Computed values

| Compound | Space group | System | Method | Result |
|---|---|---|---|---|
| intermetallic Ag$_{2}$CuAl$_{2}$ | R3m, no. 160 | - | EAM (force field) | frequency of the lowest Γ-point optical mode (negative values denote imaginary frequencies) 51.06 cm^-1 |
| Ba$_{3}$RuN$_{3}$ (barium ruthenium nitride) | P6$_{3}$/m, no. 176 | (0001) face, film thickness 10.9 Å | DFT (LDA) | E$_{vac}$ − E$_{CBM}$ 1.53 eV |
| CGe$_{3}$Si$_{2}$Sn$_{2}$ | Cmm2, no. 35 | - | DFT-PBEsol | near-Fermi-level density of states (DOS, window half-width ≈ 0.4 eV) 0.062 states/eV per atom; modulus of rigidity (Hill average) 50.33 GPa; Young's modulus E in the Hill approximation 124.5 GPa; isotropic Poisson ratio (VRH) 0.237; empirically predicted hardness H$_{V}$ 7.600 GPa |
| intermetallic TiNb$_{5}$Ni$_{9}$ | Cm, no. 8 | - | r²SCAN+rVV10 | E$_{f}$ -0.13 eV atom⁻¹ |